Formula	Space group	Case	Theory	Result
NiVP	P$\bar{6}$2m	double counting: fixed, kelvin: 600	PBEsol+DMFT at 600 K with a fixed double counting	relative DMFT spectral weight of the magnetic ions at the poorer gap edge (taken as 0 for no gap or a gap set by a wide band) 0.0 %
LiMnSe2	I-42d	double counting: fixed, kelvin: 600	PBEsol+DMFT at 600 K with a fixed double counting	relative DMFT spectral weight of the magnetic ions at the poorer gap edge (taken as 0 for no gap or a gap set by a wide band) 0.0 %
RuNaO$_2$	C2/m	double counting: following, kelvin: 600	PBEsol+DMFT at 600 K	relative DMFT spectral weight of the magnetic ions at the poorer gap edge (taken as 0 for no gap or a gap set by a wide band) 0.0 %
Fe$_2$Sr$_3$SiO$_8$	Pmc2$_1$	double counting: following, kelvin: 600	PBEsol+DMFT at 600 K	relative DMFT spectral weight of the magnetic ions at the poorer gap edge (taken as 0 for no gap or a gap set by a wide band) 40 %
AlAuMnLi	F$\bar{4}$3m	double counting: fixed, kelvin: 600	PBEsol+DMFT at 600 K with a fixed double counting	relative DMFT spectral weight of the magnetic ions at the poorer gap edge (taken as 0 for no gap or a gap set by a wide band) 0.0 %
CoNi$_2$Ge	I4/mmm	double counting: fixed, kelvin: 600	PBEsol+DMFT at 600 K with a fixed double counting	relative DMFT spectral weight of the magnetic ions at the poorer gap edge (taken as 0 for no gap or a gap set by a wide band) 0.0 %; mean long-time local moment on cobalt in dynamical mean-field theory 0.8 μ_B
AgMnLi$_2$P$_2$	I$\bar{4}$2d	double counting: fixed, kelvin: 600	PBEsol+DMFT at 600 K with a fixed double counting	relative DMFT spectral weight of the magnetic ions at the poorer gap edge (taken as 0 for no gap or a gap set by a wide band) 0.0 %
CrSeCl	I4$_1$md	double counting: following, kelvin: 600	PBEsol+DMFT at 600 K	relative DMFT spectral weight of the magnetic ions at the poorer gap edge (taken as 0 for no gap or a gap set by a wide band) 55 %
C15b Ni$_5$Zr	-	-	PBEsol+DMFT at 600 K with a fixed double counting	relative DMFT spectral weight of the magnetic ions at the poorer gap edge (taken as 0 for no gap or a gap set by a wide band) 0.0 %
monoclinic KMnO₂	C2/m	double counting: following, kelvin: 1200	PBEsol+DMFT at 1200 K	relative DMFT spectral weight of the magnetic ions at the poorer gap edge (taken as 0 for no gap or a gap set by a wide band) 60 %
alpha-Sr2CrO4	I4/mmm	u: 8.0, double counting: following, kelvin: 600	PBEsol+DMFT at 600 K with U = 8 eV	relative DMFT spectral weight of the magnetic ions at the poorer gap edge (taken as 0 for no gap or a gap set by a wide band) 0.0 %